Calculated properties

Al4NAs2P [I-4]; DFT (LDA); calculated band gap: 0.89 eV
GaAl2N2P [Cm, #8], (100) biaxial strain, ε = -1.2%; B3LYP; calculated band gap: 1.46 eV